DFT results

## tetragonal AuI(001)/tetragonal BaSe3(100) heterointerface
r2SCAN+rVV10 with HSE06 band edges results
valence band offset ΔEv (positive if lower in the substrate): 0.464 eV
conduction band offset ΔEc (positive if lower in the substrate): 0.708 eV

## tetragonal Si3Ge(210) [diamond structure (310)]/orthorhombic Sr2Sn(001) heterointerface
r2SCAN+rVV10 with HSE06 band edges results
valence band offset ΔEv (positive if lower in the substrate): -0.00142 eV
conduction band offset ΔEc (positive if lower in the substrate): 0.296 eV

## fluorite CaF2(110)/rhombohedral NaTmS2(10-14) heterointerface, coincidence cell 2
r2SCAN+rVV10 with HSE06 band edges results
remark: 4f levels left out
valence band offset ΔEv (positive if lower in the substrate): -4.65 eV
conduction band offset ΔEc (positive if lower in the substrate): 1.68 eV

## rhombohedral RbTmO2(10-14)/chalcopyrite CaGeN2(110) heterointerface
r2SCAN+rVV10 with HSE06 band edges results
remark: 4f levels left out
valence band offset ΔEv (positive if lower in the substrate): -1.67 eV
conduction band offset ΔEc (positive if lower in the substrate): -0.564 eV

## F-43m BeSe(100) on Pm-3m SrMnO3(100)
r2SCAN+rVV10 with HSE06 band edges results
valence band offset ΔEv (positive if lower in the substrate): 0.790 eV
conduction band offset ΔEc (positive if lower in the substrate): 2.17 eV

## cubic CaO(100)/orthorhombic YCuS2(001) heterointerface
r2SCAN+rVV10 with HSE06 band edges results
valence band offset ΔEv (positive if lower in the substrate): -0.305 eV
conduction band offset ΔEc (positive if lower in the substrate): 2.36 eV

## cubic NaCl(100)/monoclinic SrGa4O7(110) heterointerface
r2SCAN+rVV10 with HSE06 band edges results
valence band offset ΔEv (positive if lower in the substrate): -0.708 eV
conduction band offset ΔEc (positive if lower in the substrate): 1.60 eV

## Pca21 HfO2(110) on Fm-3m ZrO2(110)
r2SCAN+rVV10 with HSE06 band edges results
valence band offset ΔEv (positive if lower in the substrate): -0.261 eV
conduction band offset ΔEc (positive if lower in the substrate): 0.784 eV

## orthorhombic Li2PdO2(001)/monoclinic As2Te3(100) heterointerface
r2SCAN+rVV10 with HSE06 band edges results
valence band offset ΔEv (positive if lower in the substrate): -0.543 eV
conduction band offset ΔEc (positive if lower in the substrate): 2.04 eV

## tetragonal ZnF2(100)/cubic LaP(100) heterointerface, coincidence cell 2
r2SCAN+rVV10 with HSE06 band edges results
valence band offset ΔEv (positive if lower in the substrate): -4.78 eV
conduction band offset ΔEc (positive if lower in the substrate): 1.30 eV

## I4/mmm CsAuCl3(001) on P4/nmm WO3(001)
r2SCAN+rVV10 with HSE06 band edges results
valence band offset ΔEv (positive if lower in the substrate): 2.04 eV
conduction band offset ΔEc (positive if lower in the substrate): 1.22 eV

## zinc-blende AlSb(110)/wurtzite-derived Mg2PN3(100) heterointerface
r2SCAN+rVV10 with HSE06 band edges results
valence band offset ΔEv (positive if lower in the substrate): 1.85 eV
conduction band offset ΔEc (positive if lower in the substrate): -1.75 eV

## tetragonal GeO2(110)/trigonal BaZnO2(01-12) heterointerface
r2SCAN+rVV10 with HSE06 band edges results
valence band offset ΔEv (positive if lower in the substrate): -0.962 eV
conduction band offset ΔEc (positive if lower in the substrate): -1.19 eV

## hexagonal Li3As(0001)/monoclinic BiVO4(010) heterointerface
r2SCAN+rVV10 with HSE06 band edges results
valence band offset ΔEv (positive if lower in the substrate): 2.70 eV
conduction band offset ΔEc (positive if lower in the substrate): 0.644 eV

## monoclinic SrBi2O4(100)/trigonal SiO2(10-11) heterointerface, coincidence cell 2
r2SCAN+rVV10 with HSE06 band edges results
valence band offset ΔEv (positive if lower in the substrate): 1.61 eV
conduction band offset ΔEc (positive if lower in the substrate): -2.72 eV

## hexagonal AlN(10-10)/hexagonal GaN(10-10) heterointerface
r2SCAN+rVV10 with HSE06 band edges results
valence band offset ΔEv (positive if lower in the substrate): -0.850 eV
conduction band offset ΔEc (positive if lower in the substrate): 1.59 eV
measured: the interface of AlN with GaN (wurtzite): valence band offset = 0.7 eV (in size, 300 K); the interface of AlN with GaN (zincblende): conduction band offset = 1.4 eV (in size, at Gamma point)

## monoclinic As2Te3(001)/cubic Si(100) heterointerface
r2SCAN+rVV10 with HSE06 band edges results
valence band offset ΔEv (positive if lower in the substrate): 0.484 eV
conduction band offset ΔEc (positive if lower in the substrate): 0.0337 eV

## Fm-3m GeTe(100) on Fd-3m Ge(110), fit 3
r2SCAN+rVV10 with HSE06 band edges results
valence band offset ΔEv (positive if lower in the substrate): -0.139 eV
conduction band offset ΔEc (positive if lower in the substrate): -0.528 eV

## scheelite-type ZrGeO4(112)/cubic Rb2TeCl6(111) heterointerface, coincidence cell 2
r2SCAN+rVV10 with HSE06 band edges results
valence band offset ΔEv (positive if lower in the substrate): -1.29 eV
conduction band offset ΔEc (positive if lower in the substrate): 1.46 eV

## rhombohedral YOF(0001)/ε-GaSe(0001) heterointerface
r2SCAN+rVV10 with HSE06 band edges results
valence band offset ΔEv (positive if lower in the substrate): -1.88 eV
conduction band offset ΔEc (positive if lower in the substrate): 2.99 eV

## cubic BeS(110)/orthorhombic antiperovskite Sr3SiO(010) heterointerface, coincidence cell 3
r2SCAN+rVV10 with HSE06 band edges results
valence band offset ΔEv (positive if lower in the substrate): -3.45 eV
conduction band offset ΔEc (positive if lower in the substrate): -0.0557 eV

## orthorhombic GeSe(001)/half-Heusler TaRuSb(110) heterointerface
r2SCAN+rVV10 with HSE06 band edges results
valence band offset ΔEv (positive if lower in the substrate): 0.103 eV
conduction band offset ΔEc (positive if lower in the substrate): 0.188 eV

## cubic CdTe(110)/cubic Si(110) heterointerface
r2SCAN+rVV10 with HSE06 band edges results
valence band offset ΔEv (positive if lower in the substrate): -0.662 eV
conduction band offset ΔEc (positive if lower in the substrate): -0.487 eV
measured: the interface of Si with CdTe: valence band offset = 0.75 eV (in size), conduction band offset = 0.42 eV (Si's edge is the higher, amorphous Si on cleaved CdTe, photoemission)

## Pm-3m TlBr(110) on R-3m Ba3P2O8(0001)
r2SCAN+rVV10 with HSE06 band edges results
valence band offset ΔEv (positive if lower in the substrate): 0.973 eV
conduction band offset ΔEc (positive if lower in the substrate): -4.24 eV